Simulation summary

crystal	symmetry	case	theory	result
Sr2Ni3Sb2O12	C2/m	-	DFT-r2SCAN	formation energy from the elements -1.8 eV atom⁻¹
ZrBi2Cs2Se6	P-31m, trigonal	-	r2SCAN+rVV10	mean atomic volume 34 Å^3/atom
Mo2Cs3Cl9	P-3m1, trigonal	transition: Néel	r2SCAN+U+rVV10 fit to orders, Monte Carlo	T_N (fit to magnetic configurations) 52 K
SrHgSe2	Pmc21	-	DFT-HSE06	computed direct band gap 1.67 eV
Zn3Mn3SiAs2	Amm2, orthorhombic	-	DFT-r2SCAN	net spin moment 0.4 Bohr magnetons per atom
sodium hydroxide	P4/nmm, tetragonal	-	r2SCAN+rVV10	net spin moment 0.0 Bohr magnetons per atom
gallaborane	P21, monoclinic	-	r2SCAN+D4	mean atomic volume 10 Å^3/atom
Ir2Co3MnTa2	Fmmm, orthorhombic	-	r2SCAN with spin-orbit coupling in second variation	orbital contribution μ_L to the moment of the most magnetic atom in r²SCAN 0.013 μ_B
CuLi4Cl5	P2/c, monoclinic	-	DFT-r2SCAN	D_calc 2.51 g/cm3; atomization energy per atom 3.42 eV atom⁻¹
YLuCl6	Amm2, orthorhombic	-	r2SCAN0	net spin moment 0.0 Bohr magnetons per atom
V2Mg3O5	P21/m, monoclinic	-	DFT-r2SCAN	mean atomic volume 10 Å^3/atom
TlGd	P4/mmm, tetragonal	-	DFT-r2SCAN	largest local moment 7.45 μ_B; volume magnetization μ_0M 0.00 T; Fermi-level spin polarization magnitude 0.0 %; energy of the lowest non-ferromagnetic order relative to the ferromagnetic state -36 meV per magnetic atom
Ni3Cu2O8	C2/m, monoclinic	-	DFT-r2SCAN	mean atomic volume 10 Å^3/atom
MgV2O6	I4/mmm	-	DFT-r2SCAN	D_calc 1.49 g/cm3; atomization energy per atom 5.74 eV atom⁻¹
InBiCs2Br6	I4/m, tetragonal	-	DFT-r2SCAN	D_calc 4.34 g/cm3; atomization energy per atom 2.76 eV atom⁻¹
LaNaGe	Pnma, orthorhombic	-	DFT-r2SCAN	bulk modulus K 43 GPa